Calculated properties

* PbGe₂F₆ (C2/m): HSE03 computed Eg (direct) 4.393 eV
* InCsSe (P4/nmm): SCAN computed Eg (direct) 0.882 eV